According to PBE0-D3(BJ)/SMD//B3LYP-D4, Si-Si cleavage by OH⁻(aq) in silicon modeled as the SiF3-SiF3 cluster (3 additional explicit H₂O, etchant at 1 mol L⁻¹, alternative pathway (associative) rather than the lowest found) (remark: this method missed its lab check) has an activation free energy at 25 °C (largest rise from the reactants or any earlier minimum) of 47.3 kJ mol⁻¹.

According to DFT (r2SCAN), an O atom (bonded to 2 Ga and 1 Zn; 3.01 Å from the defect) at an O vacancy (charge 0; the missing O was bonded to 3 In; nearest metals In at 1.4 Å, In at 2.1 Å, In at 2.2 Å, Ga at 3.1 Å and Zn at 3.3 Å) in amorphous In-Ga-Zn oxide (In:Ga:Zn = 2:3:1) (remark: not checked against measurements; a learned potential made the glass; with the core hole its sign may differ) has an initial-state oxygen 1s core-electron binding energy minus its mean value in the film without defects of -0.52 eV and a ΔE_B(O 1s, initial state) with respect to the same site in the defect-free cell of -0.01 eV.

At the TASK level, an Al vacancy in the interfacial region of pseudomorphic Al0.25Ga0.75N on GaN(0001) (1.6 Å into Al0.25Ga0.75N off interface 1, where GaN presents its Ga face (0001) to Al0.25Ga0.75N, 4×N coordination) (remark: one site in one model; the defect moves or rebonds away from this site; the same calculation in HSE06 missed its lab check) shows a defect transition level (+3/0) above E_V of GaN of 0.15 eV.

At the DD-r²SCAN + one-dimensional multiphonon theory with HSE06 coupling level, the vacancy–H complex (V_{As}–H_{i}) in GaAs (total magnetization 0 μB (charge 0) and 1 μB (charge -1), defect in a metastable atomic configuration at charges 0 and -1) (remark: one charge is never the lowest (negative U); such values missed their lab check badly, and real capture can be far faster) shows a direct multiphonon-emission cross section for conduction-band electron capture at 300 K, q = 0 of 7e-16 cm².

According to rev-vdW-DF2 on r²SCAN+rVV10 geometries, one CO molecule on free-standing monolayer 1H-MoS2 with a vacancy of one Mo and all its six S neighbours (chemisorbed) (remark: one such state, which may not be the lowest) has a max. antiparallel local moment (PAW sphere, absolute value) of 0.34 μ_B and a largest on-site moment in the PAW sphere, magnitude of 0.36 μ_B.

At the HISS level, an O vacancy with added N near the interface of amorphous HfO2 on amorphous InGa3Zn2O8 (1.4 Å into the amorphous InGa3Zn2O8 from interface 1) (remark: one site in one model; a metastable level in HSE06; the glass itself may hold the carrier; the defect moves or rebonds away from this site; a nearby site is lower; a lower state of another sort isn't counted; includes a wider rearrangement of the stack; an unsure charge correction; the same calculation in HSE06 missed its lab check) shows a (+3/+2) charge transition level above the VBM of amorphous InGa3Zn2O8 of 3.12 eV.

At the r²SCAN+rVV10 level, Na incorporated on the Mg sublattice (NaMg) in Mg3CdTe4 in No. 215 (chemically ordered alloy) shows an unpaired-spin count for q = 0 of 1 and an unpaired-spin count for q = -1 of 0.0.

At the detailed balance with unit sticking on optB88-vdW//rev-vdW-DF2 level, CH3F adsorbed on Si/Ti-terminated Ti5Si3(0001) (remark: the same calculation in rev-vdW-DF2 missed its lab check on binding energies; the program warned about an electronic state) shows a base-10 logarithm of the desorption rate constant in s⁻¹ at 200 °C of 9.2, a base-10 logarithm of the desorption rate constant in s⁻¹ at 300 °C of 10.1 and a base-10 logarithm of the desorption rate constant in s⁻¹ at 400 °C of 10.8.